Computed values

Q: What does r2SCAN+rVV10 give for Cs₂PtBr₄ (P4/mmm)?
A: The band gap pressure coefficient is -69.1 meV/GPa, the computed bandgap volume deformation potential αV is 0.81 eV, the computed slope of the minimum direct gap vs. ln(V/V0) is 0.81 eV and the bulk modulus is 11.8 GPa.

Task: estimate the r2SCAN + spin-orbit coupling result for alpha-TeI.
Answer: SOC-induced valence-band spin splitting 0.00 meV, linear-in-k valence-band spin-splitting parameter 0.00 eV Å, conduction-band spin splitting 0.00 meV and CB spin-splitting coefficient α 0.00 eV Å

Q: What does r2SCAN+rVV10 give for CsCuS₄ (P2₁2₁2₁)?
A: The modulus of elasticity in shear is 12.1 GPa, the tensile modulus is 30.4 GPa, the Poisson's ratio is 0.26, the theoretical density is 3.53 g/cm^3, the bulk modulus is 19.0 GPa and the universal anisotropic index is 1.9.

Task: estimate the DFT (r2SCAN) result for In₅Ga₂Sn (P1̄).
Answer: cell volume per atom 25 Å³ per atom